In3GaSe3S, sheet, -0.75% biaxial strain in its plane by PBE (remark: doubtful) → harmonic mean of the directional hole effective masses 0.323 m0
HfSnO4 (I41/a), at 4 GPa by r2SCAN (remark: doubtful) → harmonic mean of the directional hole effective masses 2.083 m0
α-Ga2O3 (R-3c, #167), uniaxial [0001] strain of +2% by r2SCAN → harmonic mean of the directional hole effective masses 1.301 m0, total energy per atom referenced to zero strain 3.661 meV per atom, σ_uniaxial (tensile > 0) 6.124 GPa
InGaS2 (P-6m2, #187) by PBE+D3(BJ) → harmonic mean of the directional hole effective masses 0.356 m0, modulus of rigidity (Hill average) 19.08 GPa, polycrystalline Young's modulus (Hill) 47.77 GPa, single-crystal elastic constant C11 88.23 GPa, single-crystal elastic constant C12 28.20 GPa
B3PAsSb (P3m1, #156) by r2SCAN → harmonic mean of the directional hole effective masses 0.252 m0
Cd2Mg2S3Te (P3m1, #156) by PBEsol → harmonic mean of the directional hole effective masses 0.288 m0
GeSiS4 (I-4, #82) by PBEsol (remark: doubtful) → harmonic mean of the directional hole effective masses 1.103 m0
Cd5S2Se2Te (I-4m2, #119) by PBEsol+D3 → harmonic mean of the directional hole effective masses 0.214 m0, modulus of rigidity (Hill average) 12.86 GPa, polycrystalline Young's modulus (Hill) 36.18 GPa, single-crystal elastic constant C11 87.68 GPa, single-crystal elastic constant C12 47.92 GPa
In2Ga2S3Se (P3m1, #156) by PBE+D3(BJ) → harmonic mean of the directional hole effective masses 0.284 m0
Ca3ZnO4 (R-3m) by LDA (VWN) → harmonic mean of the directional hole effective masses 0.898 m0
Pb2HfTiO6 (Pmm2, #25) by PBE (remark: doubtful) → harmonic mean of the directional hole effective masses 0.565 m0
Cs4SnGeBr12 (R-3m), +3.38% shear strain between [1-100] and [0001] by PBEsol (remark: doubtful) → harmonic mean of the directional hole effective masses 1.210 m0
HgGa2S4 (Ama2, #40) by r2SCAN → harmonic mean of the directional hole effective masses 0.519 m0, energy relative to the I-4 ordering 57.01 meV per atom
InGa2AlO6 (R3, #146), -1.2% equibiaxial strain in (0001) by PBE (remark: doubtful) → harmonic mean of the directional hole effective masses 1.631 m0
Ba2YNbO6 (Fm-3m, #225), -1% equibiaxial strain in (111) by rev-vdW-DF2 (remark: doubtful: the result may have an error that comes from the set-up or the analysis) → harmonic mean of the directional hole effective masses 1.346 m0
GeSiO4 (P21/c, #14), uniaxial [010] strain of +1% by RPBE → harmonic mean of the directional hole effective masses 1.303 m0